{"formula": "amorphous In-Ga-Zn-O (In:Ga:Zn = 1:1:2)", "case": "Ga atom (bonded to 4 O; 3.57 Å from the defect) at an O vacancy with one H 3.1 Å away (charge -1; as H on metal; the missing O was bonded to 2 Ga and 1 Zn; the metals nearest to the vacant site are In at 1.8 Å, Zn at 2.1 Å, Ga at 2.7 Å, In at 3.0 Å and Ga at 3.1 Å)", "xc": "LAK on r2SCAN geometries", "remark": "such values missed their lab check; a learned potential made the glass; it may ionize in a larger cell; metals trap two of the electrons, and in HSE06 such forms are almost never as stable as charge +1", "C_Q(⁷¹Ga) [MHz]": 20.7}
{"formula": "Si", "case": "gallium–tellurium complex (Ga_{Si}–Te_{Si}), net spin 0 μB at charge +1 and 1 μB at charge 0", "xc": "DD-r2SCAN", "remark": "depends on the cell's size; such barriers missed their lab check, and real ones can be far lower", "Marcus barrier for electron capture in charge state +1 [eV]": 0.08}
{"formula": "dissociation of adsorbed Hf(NH₃)I₂ into adsorbed Hf(NH₃)I and I on the Hf/N-terminated HfN(100) surface", "xc": "harmonic transition-state theory on rev-vdW-DF2", "remark": "this method missed its lab check on barriers; a lower minimum than the products' lies just after the saddle", "log10 of the reverse rate constant in s⁻¹ at 300 °C, per site at unit coverages": 12.5}
{"formula": "H2O adsorbed on Rh(211) precovered with 1.7 acac per nm²", "case": "1.78 nm² cell, acac: acetylacetonate", "xc": "rev-vdW-DF2", "closest O(ads)–Rh(surf) contact [angstrom]": 2.20, "largest O-H bond length inside the adsorbate [angstrom]": 1.01}
{"formula": "amorphous GaZnO_x (Ga/Zn = 1/1)", "case": "Ga atom (bonded to 4 O; 3.41 Å from the defect) at interstitial H (charge -1; as H on metal; nearest metals Ga at 1.6 Å, Ga at 2.5 Å, Zn at 2.7 Å, Ga at 2.8 Å and Zn at 3.0 Å)", "xc": "LAK on r2SCAN geometries", "remark": "such values missed their lab check; a learned potential made the glass; usually not the lowest form at this charge; includes a lasting rearrangement of the glass", "C_Q(⁷¹Ga) [MHz]": 20.3}
{"formula": "TaB₂", "sg": "P6/mmm", "case": "one F atom captured by the Ta monovacancy", "xc": "RPBE on rescaled r2SCAN geometries", "remark": "not checked against measurements; the real crystal is probably full of vacancies, unlike this ideal one", "base-10 logarithm of the number of vacancies per host atom needed to bind half of the fluorine atoms at 100 °C": -48.7, "base-10 logarithm of the number of vacancies per host atom needed to bind half of the fluorine atoms at 400 °C": -27.4, "base-10 logarithm of the number of vacancies per host atom needed to bind half of the fluorine atoms at 800 °C": -17.5}
{"formula": "amorphous In-Ga-Zn-O (In:Ga:Zn = 2:3:1)", "case": "O atom (neighbours Ga at 1.83 Å (which has 4 O), Zn at 1.89 Å (5 O), In at 2.16 Å (5 O); 2.97 Å from the defect) at an O vacancy (charge 0; the missing O was bonded to 2 In and 1 Ga; nearest metals Ga at 1.5 Å, In at 2.4 Å, In at 2.5 Å, Zn at 2.9 Å and Ga at 2.9 Å), 1 eV broadening, energy scale calibrated to ZnO's measured peak", "xc": "r2SCAN with a full core hole", "remark": "not checked against measurements; a learned potential made the glass", "O K-edge σ_abs at peak 1 of 4 [Mb]": 1.00, "σ_abs at O K-edge peak 2 of 4 [Mb]": 1.04, "O K-edge XANES peak cross-section (peak 3 of 4) [Mb]": 0.74, "photoabsorption cross-section σ at O K-edge peak 4 of 4 [Mb]": 0.57}
{"formula": "TiSi", "sg": "Pnma", "case": "freestanding 1.75-nm-thick (001)-oriented thin film, 28 atomic layers, both faces Si/Ti-terminated and cut 1.13 Å above the next Si/Ti layer, 300 K, current along [100]", "xc": "PBEsol on rescaled r2SCAN geometries", "remark": "not checked against measurements", "ballistic-limit G/W [G₀/nm]": 5.03, "ballistic conductance per unit area [×10¹⁵ S/m²]": 0.224, "conductance per unit cross section relative to bulk in the ballistic limit": 0.884, "conductivity normalised by its bulk value at the same constant τ": 0.439}
{"formula": "alpha-Al₂O₃", "case": "calcium–fluorine complex (Ca_{Al}–F_{O}), charge +2, spin 1, about C1 symmetry", "xc": "HSE", "total net spin on aluminum atoms [electrons]": -0.03, "total net spin on calcium atoms [electrons]": 0.03, "total net spin on fluorine atoms [electrons]": 0.00, "total net spin on oxygen atoms [electrons]": 2.00}
{"formula": "gaseous Mo(HCOO)Br3", "xc": "ωB97X-D3(BJ)", "dipole moment [D]": 2.96}
{"formula": "N on Si's site near the interface of SiO2 on Si(001) (model 2)", "case": "8.3 Å into the Si from interface 1", "xc": "r²SCAN", "remark": "one site in one model; shallow levels aren't counted", "preferred charge state for a Fermi level at the Si valence-band edge [e]": 1, "defect charge state with the Fermi level at the Si conduction band edge [e]": -1}
{"formula": "ZnSe", "case": "chlorine–nitrogen complex (Cl_{Se}–N_{Se}), charge 0, Cs symmetry, local vibrational mode: the highest of 4, mainly a stretch of Zn-N", "xc": "HSE06 at r2SCAN's lattice", "harmonic vibrational frequency (64-site supercell, single k-point) [cm⁻¹]": 601}
{"formula": "otherwise H-passivated Ge(110) surface", "case": "reaction C2H4(g) → C2H4* (addition to dangling bonds; one C atom bonds to each site) at two top atoms that face each other across a trough (bare Ge and bare Ge), 1.36 nm² cell", "xc": "r2SCAN+rVV10", "ΔZPE‡ (transition state minus adsorbed state) [eV]": -0.03, "ZPE correction to the transition state energy, referenced to the separated reactants [eV]": 0.04, "change in zero-point energy on adsorption, before reaction [eV]": 0.07, "ZPE correction to the reaction energy, separated reactants → product [eV]": 0.11}
{"formula": "low quartz (SiO₂)", "case": "phosphorus–vacancy complex (P_{Si}–Vac_{Si}), net spin 2 μB at charge +1 and 1 μB at charge 0", "xc": "HSE", "remark": "one vibration describes it poorly; such barriers missed their lab check, and real ones can be far lower", "Marcus barrier for electron capture in charge state +1 [eV]": 0.28, "classical thermal barrier for hole capture from the 1D configuration-coordinate model, starting charge state 0 [eV]": 0.03, "Marcus-theory energy barrier to hole capture, initial charge 0 [eV]": 0.06}
{"formula": "sinoite (Si₂N₂O)", "case": "vanadium dopant on a silicon site, charge -1, spin 1, about C1 symmetry, nucleus: Si with 1 O at 1.64 Å and 3 N at 1.67 to 1.74 Å, 3.0 Å from the atom with the most spin, mean of 2 alike", "xc": "PBEsol on HSE06 geometries", "remark": "the isotropic part lacks core polarization", "isotropic hyperfine interaction with the ²⁹Si nucleus [MHz]": -17.1, "anisotropic ²⁹Si hyperfine constant b (A∥ = a + 2b) [MHz]": -0.76}
{"formula": "reaction Ru(CH2CHCHCH2)(PhEt)* → Ru(cyclo[C(CH2CH2)CHCHCHCHCH])(CH2CHCHCH2)* + H* on Ru(10-15) precovered with 1.2 PhEt per nm²", "case": "1.69 nm² cell, PhEt: ethylbenzene", "xc": "rev-vdW-DF2", "remark": "this method missed its lab check on clean surfaces' barriers; an adsorbate's ring lies on the surface, and has nearly left its metal; the barrier may be too high, as the path starts above the reactants' lowest state", "activation energy (Ea) relative to the adsorbed reactant state [eV]": 0.96}